Simulation summary

* InGaZnO4 (amorphous), Ga atom (bonded to 4 O; 3.40 Å from the defect) at an O vacancy holding two H (charge 0; as two H on metals; the missing O was bonded to 2 In, 1 Ga and 1 Zn; nearest metals In at 2.1 Å, Zn at 2.2 Å, Ga at 2.3 Å, In at 2.6 Å and Zn at 3.0 Å): HSE06 on r2SCAN geometries (remark: such values missed their lab check; a learned potential made the glass; the sign means little, as η is near 1) quadrupole coupling C_Q of ⁷¹Ga 22.6 MHz